Calculated properties

According to vdW-DF-C09, Hf2VS3Se3 in P3m1 (on the lattice of Hf2SnS3Se3) has a net magnetic moment μ of 0.12 μB/atom.

According to PBEsol+SOC, Ti$_2$Ru in P$\bar{3}$m1, no. 164 has a net magnetic moment μ of 0.29 μB/atom.